Computed values

compound & case & functional & Te 5p AO contribution to the ionized MO (vertical ionization) [%] & O 2p AO contribution to the ionized MO (vertical ionization) [%] & r_rms of the orbital vacated on vertical ionisation [angstrom] \\
\hline
gaseous TeMe(OSiMe3) & name: methyl(trimethylsiloxo)tellurium & ωB97M-V//ωB97X-D3(BJ) & 88 & 8 & 1.7 \\